Computed values

* IrCo3Ge4 [C2/m]: HSE06 density of electronic states g(E) within roughly 0.2 eV on either side of the Fermi level 0.276 states/eV per atom